{"compound": "ordered Sn0.375Si0.125Ge0.5", "space_group": "P-43m, cubic", "method": "PET-OMAD-S (machine-learned potential)", "average volume per atom [Å^3/atom]": 26.5}
{"compound": "ZrAgGa2", "space_group": "P4/mmm, tetragonal", "system": "-1.5% (001) biaxial strain", "method": "sX-LDA", "average DOS within approximately ±0.2 eV of the Fermi level [states/eV per atom]": 0.285, "Fermi-surface average of vF [10⁵ m/s]": 7.510}
{"compound": "LaAlSe2", "space_group": "P2_1/m, monoclinic", "method": "DFT (r2SCAN)", "ΔEf [eV/atom]": -1.52}
{"compound": "AuZn3", "space_group": "Pm-3m", "method": "AM05", "elastic tensor component C44 [GPa]": 30.31, "νH": 0.391, "isotropic aggregate VP [km s⁻¹]": 3.711, "S-wave velocity of the polycrystalline material [km s⁻¹]": 1.568, "Debye temperature from elastic constants [K]": 216.2}
{"compound": "half-Heusler HfCoBi", "space_group": "F-43m", "method": "sX-LDA", "computed energy band gap [eV]": 0.46}
{"compound": "InAl3PSb3", "space_group": "R3m", "system": "-3% uniaxial strain along [11-20], other dimensions held", "method": "DFT (r2SCAN)", "remark": "without LO-TO splitting", "highest optical phonon frequency at Γ [1/cm]": 432}
{"compound": "Au3C", "space_group": "R-3m, rhombohedral", "method": "hybrid DFT (HSE06)", "average volume per atom [Å^3/atom]": 19.2}
{"compound": "LaBiAl2O6", "space_group": "Imm2", "method": "DFT (PBEsol)", "remark": "doubtful: this method may have relaxed the cell to another structure than the given one", "minimum optical phonon frequency ω_min at the Γ point (imaginary modes negative) [1/cm]": 26.59}
{"compound": "Cd3Zn3S5Se", "space_group": "P3m1, trigonal", "method": "r²SCAN+D3(BJ)", "hole effective mass (harmonic mean over directions) [m0]": 0.422}
{"compound": "Si2SeO3", "space_group": "C2, monoclinic", "method": "DFT (r2SCAN)", "hole effective mass (harmonic mean over directions) [m0]": 2.260, "maximum zone-centre phonon frequency ω_max of the modelled cell [1/cm]": 1072}
{"compound": "Hg6S5Se", "space_group": "P31m, trigonal", "method": "Stillinger-Weber (force field)", "elastic tensor component C44 [GPa]": 20.98, "νH": 0.341, "isotropic aggregate VP [km s⁻¹]": 3.515, "S-wave velocity of the polycrystalline material [km s⁻¹]": 1.726, "Debye temperature from elastic constants [K]": 195.8}
{"compound": "YScAlN3", "space_group": "C2/m", "method": "RS-DDH", "computed energy band gap [eV]": 1.28}